First-principles data

non-crystalline InGaZnO$_4$, O atom (bonded to 1 In, 2 Ga and 1 Zn; 3.18 Å from the defect) at an O vacancy (charge 0; the missing O was bonded to 1 In and 3 Zn; nearest metals Zn at 1.7 Å, Zn at 1.9 Å, In at 2.0 Å, Zn at 2.5 Å and Ga at 3.5 Å) by r2SCAN (remark: not checked against measurements; a learned potential made the glass; it may ionize in a larger cell; with the core hole its sign may differ) -> initial-state O 1s binding-energy shift (relative to its element's mean in the defect-free film) 0.37 eV, initial-state O 1s binding-energy shift (relative to the same atom without the defect) 0.06 eV